Simulation summary

## C-type Y2O3, vacancy–Ge complex (V(Y)–Ge(Y)), charge state -2, on the Y site with 6 O neighbors at 2.28 Å and the Y site with 6 O neighbors at 2.25–2.33 Å
r2SCAN results
remark: such values missed their lab check, which had only other elements
initial-state Y 3d binding-energy shift from the perfect crystal (one atom 2.8 Å from the defect's centre): -0.16 eV
initial-state Y 3d binding-energy shift from the perfect crystal (one atom 3.1 Å from the defect's centre): -0.59 eV
initial-state Y 3d binding-energy shift from the perfect crystal (one atom 4.4 Å from the defect's centre): -0.96 eV
initial-state Y 3d binding-energy shift from the perfect crystal (one atom 4.5 Å from the defect's centre): -0.71 eV
initial-state Y 3d binding-energy shift from the perfect crystal (one atom 4.7 Å from the defect's centre): -0.81 eV
initial-state Y 3d binding-energy shift from the perfect crystal (one atom 5.3 Å from the defect's centre): -0.78 eV